According to HSE06@PBE, a sheet of WSeTe (strained +4.8% along both in-plane axes) (remark: doubtful) has an ionization potential of 5.34 eV. At the DFT (LDA) level, a sheet of SnSSe shows an ionization potential of 6.29 eV. At the DFT-PBEsol level, a sheet of MnBiSbTe4 shows an ionization potential of 4.50 eV. At the DFT-HSE06 level, a sheet of Bi2As2SeTe5 (remark: doubtful) shows an ionization potential of 5.21 eV.